DFT results

[TM] Ca₃PbSe₄ (Imma) (remark: doubtful: it includes the strain energy of another functional's geometry): energy relative to the P4/mmm order = -0.075 meV/atom
[MACE-MPA-0 (machine-learned potential)] Pb₂SeTe (Fd-3m): energy relative to the P4/mmm order = -29.82 meV/atom
[AM05] Sr₄MgZn₃ (I4₁/amd) (remark: doubtful: it includes the strain energy of another functional's geometry): energy relative to the P4/mmm order = -3.383 meV/atom
[DFT-HSE06] MgZrPd2 (I-4m2) (remark: doubtful: it includes the strain energy of another functional's geometry): energy relative to the P4/mmm order = 21.91 meV/atom
[AM05] Sc2AsSb (Imma) (remark: doubtful: it includes the strain energy of another functional's geometry): energy relative to the P4/mmm order = -25.57 meV/atom
[vdW-DF-C09] CdHgSe₂ (Fd-3m) (remark: doubtful: it includes the strain energy of another functional's geometry): energy relative to the P4/mmm order = 10.39 meV/atom
[GFN1-xTB (tight binding)] Pb4SSeTe2 (P4mm): energy relative to the P4/mmm order = -43.63 meV/atom
[DFT-HSE06] V₃MoC₄ (I4/mmm) (remark: doubtful: it includes the strain energy of another functional's geometry): energy relative to the P4/mmm order = -4.848 meV/atom